DFT results

When a Cr<sub>Sn</sub> center in rutile tin(IV) oxide (No. 136) (charge +1, spin 1/2, about D2h symmetry, nucleus: Sn with 6 O at 2.05 to 2.15 Å, 3.69 Å from the atom with the most spin, mean of 4 alike) is calculated with HSE06 (remark: the ground state is unsure; the isotropic part lacks core polarization), the principal ¹¹⁹Sn hyperfine coupling constant of smallest magnitude is -52.0 MHz, the principal ¹¹⁹Sn hyperfine coupling constant of intermediate magnitude is -52.3 MHz and the principal ¹¹⁹Sn hyperfine coupling constant of largest magnitude is -57.4 MHz.